Computed values

Formula & Symmetry & System & Functional & Remark & Result \\
\hline
Al2Ga6PAs7 & P3m1 & - & MACE-MPA-0 (machine-learned potential) & - & lowest zone-centre optic mode frequency (negative when imaginary) 29.42 cm-1 \\
β-trilithium nitride & - & - & vdW-DF2 & - & lowest zone-centre optic mode frequency (negative when imaginary) 230.0 cm-1 \\
ordered Mg0.75Zn0.25O & Pm-3m & +2% (001) biaxial strain & LDA & doubtful & lowest zone-centre optic mode frequency (negative when imaginary) 171.2 cm-1 \\
ordered AlSb0.5As0.5 & P-4m2 & - & PBE & - & lowest zone-centre optic mode frequency (negative when imaginary) 78.80 cm-1 \\
Ga2SeS & P-6m2 & - & PBE+D3(BJ) & - & lowest zone-centre optic mode frequency (negative when imaginary) 22.77 cm-1 \\
AlIn2PAs2 & I-4m2 & - & LDA & - & lowest zone-centre optic mode frequency (negative when imaginary) 59.64 cm-1 \\
Ta3AgO8 & Pmmn & - & SevenNet-l3i5 (machine-learned potential) & - & lowest zone-centre optic mode frequency (negative when imaginary) 40.77 cm-1 \\
Zn6S3Se2Te & P3m1 & - & Stillinger-Weber (force field) & - & lowest zone-centre optic mode frequency (negative when imaginary) 39.94 cm-1 \\
La4N3F3 & P2/m & - & PBE & - & lowest zone-centre optic mode frequency (negative when imaginary) -80.05 cm-1 \\
Sn3S4Se2 & P3m1 & - & MACE-MPA-0+D3(BJ) (machine-learned potential) & - & lowest zone-centre optic mode frequency (negative when imaginary) 19.94 cm-1 \\
ordered Mg0.5Zn0.5Cl2 & P2/m & - & PBE+D3(BJ) & - & lowest zone-centre optic mode frequency (negative when imaginary) 90.18 cm-1; one-third of the trace of the high-frequency dielectric tensor 3.213; n_∞ (orientational average) 1.793 \\
GeSi3 & P21/m & at 3 GPa & GFN1-xTB (tight binding) & - & lowest zone-centre optic mode frequency (negative when imaginary) 33.27 cm-1 \\
TiV3O8 & P2/m & - & SevenNet-0 (machine-learned potential) & - & lowest zone-centre optic mode frequency (negative when imaginary) -102.8 cm-1 \\
Pt3PdGe4 & Pm & - & PET-OMat-S (machine-learned potential) & - & lowest zone-centre optic mode frequency (negative when imaginary) 44.15 cm-1 \\
low cristobalite (silicon(IV) oxide) & - & [110]–[001] shear strain: +2.25% & r2SCAN & - & lowest zone-centre optic mode frequency (negative when imaginary) 46.51 cm-1 \\
2H-CuGaO2 & P63/mmc & - & PET-OMAD-S (machine-learned potential) & - & lowest zone-centre optic mode frequency (negative when imaginary) 47.11 cm-1 \\
CuPt-ordered InGaP2 & R3m & -1% biaxial strain in the (0001) plane & PET-OMAD-S (machine-learned potential) & - & lowest zone-centre optic mode frequency (negative when imaginary) 55.36 cm-1 \\
InAlPAs & R3m & -1.5% biaxial strain in the (0001) plane, other dimensions held & LDA & - & lowest zone-centre optic mode frequency (negative when imaginary) 64.40 cm-1 \\
hcp rhenium & P63/mmc & +0.8% axial strain in the [1-100] direction & PET-OMat-S (machine-learned potential) & - & lowest zone-centre optic mode frequency (negative when imaginary) 103.9 cm-1 \\
hcp cobalt metal & P63/mmc & ε_biax = +3.6% in the (0001) plane, all other strains zero & SevenNet-0 (machine-learned potential) & - & lowest zone-centre optic mode frequency (negative when imaginary) 121.6 cm-1 \\
In3PAsSb & P3m1 & - & PBEsol & - & lowest zone-centre optic mode frequency (negative when imaginary) 30.16 cm-1 \\
MoTiGe & R3m & - & SevenNet-0 (machine-learned potential) & - & lowest zone-centre optic mode frequency (negative when imaginary) 139.3 cm-1 \\
ZnK2O2 & Immm & - & PBE & - & lowest zone-centre optic mode frequency (negative when imaginary) -137.4 cm-1 \\
Pb2HfTiO6 & P4mm & - & MACE-MPA-0 (machine-learned potential) & - & lowest zone-centre optic mode frequency (negative when imaginary) 18.22 cm-1 \\